SevenNet-0 (machine-learned potential) predicts that NbAgCu₄ (F4̄3m) has a cell volume per atom of 13.8 Å³ per atom.